r2SCAN ΔSCF on r2SCAN+rVV10 geometries run on bare MgO(100), O atom (bonded to C; accepting an H bond from O) of intact adsorbed hexafluoroacetylacetone (enol), coverage 0.71 per nm² (remark: not checked against measurements; at best metastable, as a reacted form is lower; a bond of the surface opens) finished: O 1s XPS binding-energy shift relative to O bonded to C in gaseous 1,1,1,5,5,5-hexafluoro-2,4-pentanedione = -3.21 eV, initial-state part of the O 1s shift (relative to O bonded to C in gaseous Hhfac) = -2.35 eV, ΔBE_fs(O 1s) relative to O bonded to C in gas-phase Hhfac = -0.86 eV